Calculated properties

Zr₅Al₃C [P6₃/mcm], r2SCAN structure by HSE06 -> mean Fermi velocity 4.58 ×10⁵ m/s